Computed values

formula  symmetry  theory  result  experiment
Mg2FeO2(BO3)  Pbam  HSE06  theoretical smallest direct band-gap energy Eg,dir 3.02 eV  -
monoclinic SbTeSe  C2/m  HSE06  theoretical smallest direct band-gap energy Eg,dir 0.71 eV; theoretical electronic band gap Eg with SOC included 0.20 eV; theoretical minimum direct band gap with spin-orbit coupling 0.56 eV  -
BaCr2O4  Pmmn  HSE06  theoretical smallest direct band-gap energy Eg,dir 4.12 eV  -
hexagonal SrBi2O6  P63/mcm  HSE06  theoretical smallest direct band-gap energy Eg,dir 2.87 eV; theoretical electronic band gap Eg with SOC included 2.63 eV; theoretical minimum direct band gap with spin-orbit coupling 2.89 eV  SrBi2O6 (P-31m): optical gap = 2.0 eV (diffuse reflectance)
hexagonal Ta3TeI7  P63mc  HSE06  theoretical smallest direct band-gap energy Eg,dir 1.21 eV; theoretical electronic band gap Eg with SOC included 1.12 eV; theoretical minimum direct band gap with spin-orbit coupling 1.12 eV  -
monoclinic C11H22N2S4  P21  HSE06  theoretical smallest direct band-gap energy Eg,dir 4.08 eV; theoretical electronic band gap Eg with SOC included 4.08 eV  -
Si3As4  P-43m  r²SCAN  theoretical smallest direct band-gap energy Eg,dir 0.78 eV  -
Mn3O4F2  P1  HSE06  theoretical smallest direct band-gap energy Eg,dir 1.71 eV  -